First-principles data

At the HSE06@PBE level, germanium(II) sulfide (Pnma) (lattice parameters set to SnS values) shows a calculated band gap of 2.09 eV. When unstrained GeS (orthorhombic) is measured, the band gap is 1.6 eV (indirect).

According to GW (G0W0 from PBE), T-YTaO4 (I41/a) has a calculated band gap of 6.09 eV. Measurements on YTaO4 (phase not stated) find an optical gap of 5.0 eV (luminescence excitation spectrum).